First-principles data

* Ta3NbAu8 (Immm): r²SCAN V/N 17.1 Å3/atom
* YZnAsO (R-3m), (11-20) surface, 3.9 Å film: r²SCAN conduction band minimum below the vacuum level 2.96 eV
* K3CrO8 (I-42m), neutral vacant potassium site (8-fold site), periodic cell with 24 atoms: SCAN (remark: doubtful: the moment doesn't fit the electron count, so bands are partly filled on this k-mesh) computed largest gap near EF 2.187 eV, computed ε(lowest unoccupied) − ε(highest occupied) 0.000 eV
* Fe5PtPd3Ni (P4mm): r²SCAN+rVV10 D(E) averaged from about 0.2 eV below to about 0.2 eV above EF 0.647 states/eV per atom, degree of spin polarisation around EF -59.13 %, maximum atom-resolved spin moment 3.258 μB